Computed values

According to r²SCAN, stannite-type Cu2ZnSiTe4 has a V/N of 26.6 Å³/atom. At the GGA-PBEsol level, Nb2WSiGe5 (space group C2) shows a bulk modulus K of 174 GPa.